Formula & Space group & Theory & Heat of formation [eV/atom] \\
\hline
ordered Cd₀.₅Zn₀.₅Se₀.₈₇₅Te₀.₁₂₅ & P3m1 & DFT-PBEsol & -0.54 \\
Sr₂AlGeAs & P2₁/m & DFT-PBEsol & -0.69 \\
Zr₃Ni₄Si₂ & P-62m & DFT (r2SCAN) & -0.71 \\
Sc6Ni3PtCu6 & P-6 & DFT (r2SCAN) & -0.39 \\